| Formula | Symmetry | Method | Electronic density of states at the Fermi level N(E_F) [per eV per atom] |
|---|---|---|---|
| AlHf3N2 | P63/mmc | r2SCAN | 0.28 |